Computed values

We ran r²SCAN+rVV10 on the band of the bend of OH bonded to Si (mixed with the Si-O stretch of OH bonded to Si; one mode per cell) at the reacting site before the step O-HfCl3* + H2Se → O-HfCl2(SeH)* + HCl (earlier: HfCl4 binds at O-H and loses Cl as HCl) on OH-terminated α-cristobalite SiO2(101) with 4.9 single Si-OH groups per nm² (1.6 nm² surface cell) (remark: not checked against measurements) and found that its I_IR per cell (E ⊥ surface) is 49 km/mol.